DFT results

O_ads on Ru(0001) (O₂ dose 17 L, dosing temperature 300 K) by r²SCAN (VASP) → differential O adsorption energy at the final coverage -2.40 eV, mean E_ad of atomic oxygen -2.85 eV
oxygen on W(110), after 3 L of O2 at 350 K by PET-MAD (a learned potential) → differential O adsorption energy at the final coverage -4.42 eV, mean E_ad of atomic oxygen -4.85 eV
O_ads on Zr(0001) (O₂ dose 3 L, dosing temperature 350 K) by the mean of r²SCAN and BEEF-vdW → differential O adsorption energy at the final coverage -5.96 eV, mean E_ad of atomic oxygen -6.00 eV
O adlayer formed by exposing a monolayer of Ru on Pt(111) to 30 langmuir of O₂ at 400 K by PET-MAD (a learned potential) → differential O adsorption energy at the final coverage -2.50 eV, mean E_ad of atomic oxygen -3.45 eV